Calculated properties

| Crystal | Space group | System | Functional | Remark | Result |
|---|---|---|---|---|---|
| CH<sub>2</sub>C(C)O* → CH<sub>2</sub>CO* + C* on Rh(111) | - | - | r2SCAN+rVV10//rev-vdW-DF2 | the same calculation in rev-vdW-DF2 missed its lab check; the slab's lower magnetic state isn't used | activation barrier from the adsorbed reactant 0.65 eV |
| adlayer of NO on the Si termination of CoSi<sub>2</sub>(111) | - | periodic surface cell of 1.12 square nanometres | rev-vdW-DF2 | not checked against measurements; at best metastable in rev-vdW-DF2; a forced packing, past saturation | mean adsorption energy per adsorbate (negative if bound) (12.6 per nm²) -1.21 eV |
| AlN (wurtzite), Ca content 8.33% and Hf content 8.33% of cation sites | - | 0 GPa, Al<sub>40</sub>Ca<sub>4</sub>Hf<sub>4</sub>N<sub>48</sub> quasirandom supercell, single configuration | HSE06 | - | longitudinal sound speed along c at open circuit 8.86 km/s |
| hydrogen-terminated silicon (110) surface with one H on each topmost atom | - | recoil ejection of H from the surface, H recoil perpendicular to and away from the surface, outermost site, 1 H–Si surface bond, cell area 1.25 nm², 0 K | RPBE on r2SCAN geometries | the same calculation in r2SCAN missed its lab check on differences between elements' cohesive energies | frozen-atom removal energy (to take neutral H far away with every atom frozen) 3.33 eV |
| process e⁻ + Mg(NCO)<sub>2</sub> → Mg(NCO) + NCO⁻ (dissociative attachment, gas phase) | - | - | r2SCAN-D4//ωB97X-D3(BJ) | not checked against measurements | thermochemical threshold energy at 0 K 1.22 eV |
| Zr-doped polar orthorhombic HfO<sub>2</sub> (Pca2₁) with Zr on 25% of cation sites | - | 0 GPa, Hf<sub>24</sub>Zr<sub>8</sub>O<sub>64</sub> quasirandom supercell, single configuration | r2SCAN+rVV10 | - | effective coordination number of Zr 6.8; mean bond length of Zr 2.144 Å; effective coordination number of Hf 6.8; mean bond length of Hf 2.133 Å; effective coordination number of O 3.4; mean bond length of O 2.134 Å |
| AlN | - | Fe<sub>Al</sub> center, charge state -1, 4 unpaired electrons, free-carrier scattering neglected, defect concentration 1 × 10²⁰ cm⁻³, directionally averaged | r2SCAN + T-matrix and Boltzmann transport | this method missed its lab check on dopants that give free carriers; the defect's scattering is probably a little low; leaves out scattering by the defect's spin or reorientation | lattice thermal conductivity at 200 K 230 W/(m K); lattice thermal conductivity at 400 K 119 W/(m K); lattice thermal conductivity at 600 K 83.3 W/(m K) |
| the reaction AlH(acac)* → AlH* + acac* on Al/Rh-terminated RhAl(110) | - | acac: acetylacetonate | rev-vdW-DF2 | this method puts whole depositions too far uphill | reaction energy (each species adsorbed separately) 1.46 eV |
| ClF<sub>3</sub> adsorbate on a clean NiSi(010) substrate, space group Pnma (No. 62, standard setting), b shortest | - | coverage 0.89 per nm², reacted: split into Cl (on Si) and 3 × F (on Si), 3 Cl-F bonds opened | r2SCAN+rVV10 | the thin slab distorts; the surface is metastable, as it has a lower form | nonlocal dispersion term of the adsorption energy -0.25 eV |
| gaseous GaCl(NEt2)⁺ | - | singlet, cation of: chloro(diethylamido)gallium | ωB97X-D3(BJ) | the ion is at best metastable | Ga-Cl distance 2.038 Å; Ga-N distance 1.753 Å; Cl-Ga-N angle 180 degrees |
| Al | Fm-3m | substitutional W (Al site) at the 1/2⟨110⟩ dislocation of edge character, dislocation with b = 1/2⟨110⟩ lying along ⟨112⟩ in the (111) slip plane, defect–image distance 9.8 Å along the line | PBEsol | the same calculation in r2SCAN missed its lab check; only the best place tried, as it's hardly bound or is repelled | binding energy to the dislocation (positive if they attract) -0.04 eV |
| clean Ru(0001) surface | - | reaction SiH2(NEt2)2 → C8H21N2Si* + H* (by C-H scission; SiH2(NEt2)2 = bis(diethylamino)silane) at a full inhibitor layer of (dimethylamino)trimethylsilane (bound by SiMe3(NMe2) → SiC5H14N* + ½ H2; 1.9 per nm²), 1.57 nm² periodic slab, gas held at 10 Pa | transition-state theory on rev-vdW-DF2//r2SCAN+rVV10 | not checked against measurements; an unconfirmed saddle; assumes that the H is carried off; the inhibitors move aside, over an unknown barrier; with estimated vibrations | log10 of the net rate per site in s⁻¹, ignoring competing reactions (150 °C) -7.5; log10 of the net rate per site in s⁻¹, ignoring competing reactions (250 °C) -6.7; log10 of the net rate per site in s⁻¹, ignoring competing reactions (350 °C) -6.2 |
| zincblende Zn<sub>0.67</sub>Mg<sub>0.33</sub>O with 16.7% Be cation substitution | - | 0 GPa, Zn<sub>24</sub>Mg<sub>16</sub>Be<sub>8</sub>O<sub>48</sub> quasirandom supercell, single configuration | LDA | not checked against measurements | lattice constant a 4.373 Å |
| Cr–Bi pair (neutral atoms, isolated) | - | lowest state found, referenced to the free atoms | scalar-relativistic r2SCAN | not checked against measurements; lacks spin-orbit coupling, which matters here | interaction energy (1.8 Å apart) 6.604 eV; interaction energy (2 Å apart) 1.713 eV; interaction energy (2.2 Å apart) -0.423 eV; interaction energy (2.4 Å apart) -1.255 eV |
| the aqueous cleavage of the Si-H bond of Si(GeH3)2(SiH3)-H (a cluster model of SiGe) by OH⁻ | - | 3 further explicit waters, etchant at 1 mol/L, associative path | ωB97M-V/C-PCM//B3LYP-D4 | this method missed its lab check | Gibbs energy of the reactant complex relative to the separated reactants (25 °C) 44.2 kJ/mol; Gibbs energy of the first transition state relative to the separated reactants (Si-O forms, 25 °C) 43.7 kJ/mol; Gibbs energy of the first intermediate relative to the separated reactants (adduct, 25 °C) 12.7 kJ/mol; Gibbs energy of the second transition state relative to the separated reactants (Si-H breaks, 25 °C) 71.6 kJ/mol; Gibbs energy of the second intermediate relative to the separated reactants (with the bond broken and a new group on the center, 25 °C) 58.2 kJ/mol; Gibbs energy of the product complex relative to the separated reactants (25 °C) -59.2 kJ/mol |
| the first transition state in the aqueous cleavage of the Si-N bond of Si(OH)3-NH2 (a cluster model of silicon nitride) by HF with acetic acid | - | 3 further explicit waters, etchant at 1 mol/L, its parts already together, associative path; at this point: Si-F forms | B3LYP-D4/C-PCM | - | Si-N distance (bond to the leaving group) 1.834 Å; magnitude of the imaginary frequency 66 cm-1; Si-F distance (forming bond) 2.534 Å; angle between the forming bond and the bond to the leaving group 173 degrees |